Crystal  Space group  System  Method  Volume [Å³ per atom]
ordered ZnTe₀.₅Se₀.₅  #115  -  DFT-PBEsol  25
Ba1 Mg1 O2  #152  -  SevenNet-0 (machine-learned potential)  18
Al1 Ni1 Pd1 Ti1  #216  -  OFR2  14
Cs3AgTe  P63/m  -  DFT-PBEsol  46
Al2 As1 Ga1 P2  #156  (0001) biaxial strain, ε = +1.5%  CHGNet 0.3.0 (machine-learned potential)  22
B7N5P2  I-4m2  at 10 GPa  DFT-r2SCAN  7
Cd3 Se4 Sn1  #121  +1% [100] uniaxial strain  DFT-PBEsol  30
Ac1 Ag2 B1 S1 Se3  #1  -  SevenNet-0 (machine-learned potential)  23
LaPd4Zn  Cmmm  -  MACE-MPA-0 (machine-learned potential)  19
GeSi7  I-42m  -  DFT-PBEsol  20
B2 O3 Pb1 S3 Zr1  #1  -  MACE-MPA-0 (machine-learned potential)  17
ordered Mg₀.₅Cd₀.₅S  #160  (0001) biaxial strain, ε = -1.5%  mBEEF  24